DFT results

HISS run on MgLuNO (P4/mmm) finished: GH = 139.0 GPa, E_VRH = 330.9 GPa, elastic stiffness coefficient c11 = 351.4 GPa, elastic stiffness coefficient c12 = 61.23 GPa, elastic stiffness coefficient c13 = 98.00 GPa, elastic stiffness coefficient c33 = 393.0 GPa
CHGNet 0.3.0 (machine-learned potential) run on Na2LiMoO3F3 (R3) finished: GH = 16.03 GPa, E_VRH = 42.41 GPa, elastic stiffness coefficient c11 = 67.34 GPa, elastic stiffness coefficient c12 = 30.90 GPa, elastic stiffness coefficient c13 = 25.64 GPa, elastic stiffness coefficient c33 = 61.97 GPa